beta-N4Si3 (#176), (Va_Si + H_i) complex, net spin 1 μB at charge 0 and 0 μB at charge -1
functional: r2SCAN
remark: such values missed their lab check
effective vibrational quantum ħΩ at charge 0 along the generalized coordinate Q between charge states 0 and -1: 60 meV
Franck–Condon energy E_FC in final charge state -1, from the ground-state geometry of initial charge state 0: 0.76 eV
Huang–Rhys factor in charge state -1, starting from the geometry of charge state 0: 8.9
effective vibrational quantum ħΩ at charge -1 along the generalized coordinate Q between charge states 0 and -1: 76 meV
emission bandwidth at 0 K for electron capture by a center of charge 0: 0.64 eV

orthorhombic F3Y (#62), H_F defect, on the 8d site with 3 Y + 8 F neighbours at a mean 2.55 Å, with the pure elements as reservoirs
functional: rev-vdW-DF2 with HSE06 band edges
remark: not checked against measurements
formation energy ΔE_f with the Fermi level at the center of the bandgap: 5.06 eV
q minimizing the formation energy E_f(q) at E_F = E_g/2 above the VBM: 0.00 e

hydroxylated α-cristobalite SiO2(101) (single silanols, 4.9 OH/nm²), Sb atom (in C8H23OSb2Si2; bonded to 2 Si and Sb) of the adsorbed product of the step O-Sb(OEt)2* + Sb(SiMe3)3 → O-Sb(OEt)(Sb(SiMe3)2)* + SiMe3(OEt) (earlier: Sb(OEt)3 binds at O-H and loses OEt as EtOH), coverage 0.61 per nm²
functional: r2SCAN on r2SCAN+rVV10 geometries
remark: the product may have lower forms; less sure, as electrons probably drifted into a level that the hole pulls down
q_Bader(Sb) with the core hole (hole charge included): -0.59 e
Bader electron gain ΔN of the adsorbate in response to core ionization (overestimates the transferred charge): 0.12

AlH(CH3)2* on Al/Sc-terminated Al3Sc(111) precovered with 5.2 I*/nm², 1.16 nm² cell
functional: optB88-vdW//rev-vdW-DF2
remark: the same calculation in rev-vdW-DF2 missed its lab check on clean surfaces; an adsorbed state may be short-lived; it binds differently on the clean surface
E_ads − E_ads(clean surface), positive if weaker: 0.35 eV

Rh substituting for one Mo atom in the outermost plane of stepped Mo(321)
functional: BEEF-vdW on rescaled rev-vdW-DF2 geometries
remark: the same calculation in rev-vdW-DF2 missed its lab check on pure metals
substitution energy E_sub (Rh on the Mo site, elemental solid reference states): -0.78 eV
segregation energy E_seg with respect to the same type of site at a depth of 4.0 Å (negative if this site is favoured): -1.25 eV

amorphous In-Zn-O with In:Zn = 1:3, O atom (bonded to 2 In and 2 Zn; 3.15 Å from the defect) (the higher in shift of 2 such) at an O vacancy holding one H (charge -1; as H on metal; the missing O was bonded to 2 In and 1 Zn; nearest metals Zn at 1.9 Å, In at 2.1 Å, In at 2.2 Å, Zn at 2.6 Å and Zn at 2.9 Å)
functional: r2SCAN
remark: not checked against measurements; a learned potential made the glass; it may ionize in a larger cell; metals trap two of the electrons, and in HSE06 such forms are almost never as stable as charge +1; without the cell's charged background, about 0.2 eV higher per unit of positive charge; with the core hole its sign may differ
O 1s BE shift (initial state only) vs. mean O BE of the defect-free film: 0.26 eV
O 1s binding energy shift without final-state effects, relative to the same atom in the absence of the defect: 0.04 eV

cubic GaSb (#216), in biaxial tension in (110), equal strains in the plane, free along its normal
functional: r2SCAN
length of the most stretched Ga–Sb bond at 10% biaxial strain: 2.883 angstrom
length of the most stretched Ga–Sb bond at 12% biaxial strain: 2.938 angstrom
length of the most stretched Ga–Sb bond at 14% biaxial strain: 2.990 angstrom
length of the most stretched Ga–Sb bond at 16% biaxial strain: 3.042 angstrom
length of the most stretched Ga–Sb bond at 18% biaxial strain: 3.092 angstrom

bond-breaking step Ir(CH2CHCH2)(CO)3* → Ir(CH2CCH2)(CO)3* + hydrogen adatom on iridium (111) with a preadsorbed CH2CHCH2 density of 3.1 nm⁻², 1.61 nm² cell
functional: rev-vdW-DF2
remark: the barrier may be far too high, as the path may not begin at the reactant's lowest pose
C-H bond length in the transition state (breaking bond): 1.43 angstrom
transition-state imaginary-mode wavenumber with immobile slab atoms, sign dropped: 430 cm-1
net Bader charge of the adsorbate at the transition state: -0.69 e
ΔZPE‡ (forward): -0.15 eV

hexagonal OZn (#186), wurtzite structure, under a constant hydrostatic tension of 2 GPa, in shear on (0001) along [1-100], other stresses relaxed, stress and strain counted from the hydrostatic state
functional: r2SCAN
enthalpy per atom relative to the unsheared state at a shear strain of 1.4%: 0.3 meV per atom
enthalpy per atom relative to the unsheared state at a shear strain of 3.5%: 1.8 meV per atom
enthalpy per atom relative to the unsheared state at a shear strain of 7%: 7.3 meV per atom
enthalpy per atom relative to the unsheared state at a shear strain of 10.5%: 16.1 meV per atom
enthalpy per atom relative to the unsheared state at a shear strain of 14%: 28.2 meV per atom
enthalpy per atom relative to the unsheared state at a shear strain of 17.5%: 43.2 meV per atom

gas-phase dissociation MgCp(SiMe3) → Mg(SiMe3) + Cp
functional: r2SCAN-D4//ωB97X-D3(BJ)
remark: not checked against measurements
BDE(0 K): 3.48 eV

antipolar Pbca-ZrO2 with 12.5% of the host cations replaced by lanthanum and 6.25% by tungsten, stress-free, one quasi-random Zr26La4W2O64 cell
functional: r2SCAN+rVV10
effective coordination number (ECN) of O: 3.1
average bond distance of O to its bonded neighbors: 2.138 angstrom

cleavage of the SiF-Si back bond (the Si-Si bond) by aqueous HF2⁻ and NH4⁺ at a corner of a ten-atom Si cluster capped with H, representing a Si(111) face, 3 further explicit waters, etchant at 1 mol/L, its parts already together, associative path
functional: r2SCAN-D4/SMD//B3LYP-D4
remark: this method missed its lab check
relative Gibbs energy of the pre-reactive complex (25 °C, separated reactants as zero): 27.8 kJ/mol
G_rel of the Si–F bond-forming, H-transfer transition state TS1 (25 °C, zero at separated reactants): 52.7 kJ/mol
relative free energy ΔG of the adduct IM1 at 25 °C (separated reactants taken as zero): 36.3 kJ/mol
relative Gibbs energy ΔG of INT2 (bond cleaved, incoming group bound to the central atom, 25 °C, separated reactants as zero): 79.0 kJ/mol
TS3 Gibbs energy vs. free reactants (2 H transfers, 25 °C): 77.8 kJ/mol
relative Gibbs energy of the post-reaction complex (25 °C, separated reactants as zero): -67.8 kJ/mol

B-O bond-breaking step in the acid hydrolysis of borosilicate glass by aqueous H3O⁺ (cluster model B(OH)2-OSi(OH)3), 6 further explicit waters, etchant at 1 mol/L, associative path
functional: LC-ωPBE-D3(BJ)/SMD//B3LYP-D4
remark: this method missed its lab check; probably too high, as the hydronium must stay beside the bond
effective activation Gibbs energy at 25 °C (maximum rise above the lowest preceding minimum, reactants included): 52.6 kJ/mol
lg(k/s⁻¹) per bond from Eyring theory at 25 °C and c(etchant) = 1 mol/L: 3.6

reaction W(CH3)6* → W(CH3)5* + CH3* on Si-terminated tetragonal WSi2(112) precovered with 4.8 CH3 per nm², 1.24 nm² cell
functional: harmonic transition-state theory on RPBE//rev-vdW-DF2
remark: the layer rearranges into a higher form than its reference, and a lower one may exist; may be too fast, as any rise to the separated fragments isn't counted; the reactant is unbound in this method, so this means little
log10 k_fwd (s⁻¹) at 200 °C: -8.6
log10 k_fwd (s⁻¹) at 300 °C: -4.9
log10 k_fwd (s⁻¹) at 400 °C: -2.4

perovskite SrZrO3 supercell of 8 formula units with 2 Zr replaced by Nb and 1 Sr removed, lowest arrangement found, stress-free, space group P1, pseudocubic axes a ≤ b ≤ c
functional: r2SCAN+rVV10
remark: not checked against measurements; the cell is polar, so this may be a frozen ferroelectric's response; includes local shifts around the defects
polarization estimated from nominal ionic charges: 4.7 μC/cm²

[Co(NO3)(H2O)5]2+ = [Co(NO3)(OH)(H2O)4]+ + H+ (aqueous), ligand, in any protonation state: nitrate
functional: PBE0-D3(BJ)/SMD//B3LYP-D4 with no outer waters and a literature proton hydration energy
remark: the same calculation in ωB97M-V/SMD missed its lab check; the method's mean absolute error on like measurements is 4.1 log units; a closed shell was kept, though an open one is lower
pKa (25 °C): -1.2

rhombohedral (R3m) InGaZnO4 in which 4% of the In is replaced by Sb ([Sb] = 4.9×10²⁰ cm⁻³), crystal with Ga and Zn in separate layers, periodic array of neutral dopants, at the undoped r2SCAN lattice, no spin-orbit coupling
functional: r2SCAN
remark: not checked against measurements; one dopant per cell can't show mixed charge states
number of mobile carriers per dopant in the bands of the host: 0.00

gaseous Hf(vinyl)(OMe)3, name: trimethoxo(vinyl)hafnium
functional: G0W0@ωB97X-D3(BJ)//ωB97X-D3(BJ)
remark: not checked against measurements
BE of occupied level 7 (levels counted from the highest, degeneracies grouped): 14.9 eV
BE of occupied level 8 (levels counted from the highest, degeneracies grouped): 15.2 eV
BE of occupied level 9 (levels counted from the highest, degeneracies grouped): 15.4 eV
BE of occupied level 10 (levels counted from the highest, degeneracies grouped): 15.6 eV
BE of occupied level 11 (levels counted from the highest, degeneracies grouped): 18.0 eV
BE of occupied level 12 (levels counted from the highest, degeneracies grouped): 21.9 eV

cubic CSi (#216), interstitial N at the C core of the 90° Shockley partial, Burgers vector 1/6⟨112⟩, line along ⟨110⟩, glide plane (111), core structure: glide set, with the double-period reconstruction, one defect per 12.3 Å of line
functional: HSE06 on r2SCAN geometries
remark: the same calculation in r2SCAN missed its lab check in Si
defect–dislocation interaction energy at E_F = E_g/2 above the VBM, attraction counted as positive, charge 0 at the core and +1 in bulk: 4.41 eV
segregation energy to the dislocation for charge state +1, sign chosen so that positive means attraction: 4.25 eV
segregation energy to the dislocation for charge state 0, sign chosen so that positive means attraction: 4.42 eV

bare cubic TaN(100), distorted, surface N atom (bonded to 5 Ta, and to Mo of the adsorbate; 0.6 Å below the adsorbate-free surface's top heavy atom) beside intact adsorbed MoCl5, coverage 0.65 per nm²
functional: r2SCAN+rVV10
remark: the thin slab distorts; the surface is metastable, as it has a lower form; may be in another magnetic state
d_min(N–Ta): 2.22 angstrom
longest N-Ta bond distance: 2.27 angstrom
substrate–adsorbate bond distance d(N–Mo): 2.23 angstrom

amorphous In-Ga-O with In:Ga = 2:1, O atom (bonded to 4 In at 2.10 to 2.25 Å), defect-free, quenched sample 6
functional: HSE06 on r2SCAN geometries
remark: such values missed their lab check; a learned potential made the glass
NQCC C_Q for ¹⁷O: 1.93 MHz

an intermediate of the gas-phase ligand exchange PtH(CH3)(CO)2 + SiH4 → PtH2(CO)2 + SiH3CH3, singlet, whose only reacting bonds are the old Pt-C and the new Pt-H
functional: ωB97X-D3(BJ)
r_Si–C (bond formed during the reaction): 3.07 angstrom
Si-C Mayer bond order (bond formed by the reaction): 0.06

the gas-phase insertion SiCl(CH3)3 + SiHCl → CH3Si(CH3)2SiHCl2
functional: PBE0-D3(BJ)//ωB97X-D3(BJ)
remark: the same calculation in ωB97M-V missed its lab check on activation energies
singlet TS enthalpy relative to isolated reactants (T = 298 K): -5.2 kJ/mol

amorphous oxide with a metal composition of In:Ga:Zn = 2:3:1, Ga atom (with a share of the trapped electrons; neighbours O at 1.91, 1.93 and 1.98 Å; nearest metal Zn at 2.46 Å; 1.99 Å from the defect) at an O vacancy holding one H (charge -1; as H on metal; the missing O was bonded to 1 In, 2 Ga and 1 Zn; nearest metals Zn at 1.6 Å, Ga at 2.0 Å, Ga at 2.1 Å, In at 2.5 Å and Ga at 2.9 Å)
functional: LAK ΔSCF on r2SCAN geometries
remark: not checked against measurements; a learned potential made the glass; it may ionize in a larger cell; metals trap two of the electrons, and in HSE06 such forms are almost never as stable as charge +1; without the cell's charged background, about 0.2 eV higher per unit of positive charge
XPS chemical shift ΔE_b of the Ga 2p level relative to its mean in the defect-free film: -0.84 eV